Within GGA-PBEsol, NiFe in #129 is found to have a DOS within ~0.2 eV of E_F of 0.954 states/eV per atom, an average band velocity magnitude at E_F of 3.005 10⁵ m/s and a maximum site-projected spin moment of 2.395 μ_B. In the lab, Fe0.5Ni0.5 (alloy, Fm-3m) shows an ordered moment of 2.6 μB (for Fe, neutron diffraction and magnetometry).
A (110) film of Fe₂CuAl₃ (~8 Å thick) was studied in HSE12s, where its DOS within ~0.2 eV of E_F equals 0.201 states/eV per atom, its spin polarization near the Fermi level equals -13.30 % and its maximum site-projected spin moment equals 3.024 μ_B.
The (101) facet of Rh₅AgIn₄ in #123 (9.4 Å thick film) was studied in r2SCAN+rVV10, where its DOS within ~0.2 eV of E_F equals 0.559 states/eV per atom.
The (0001) facet of Mg₃YZn₃ in #176 (6.8 Å thick film) was studied in N12-SX, where its DOS within ~0.2 eV of E_F equals 0.424 states/eV per atom.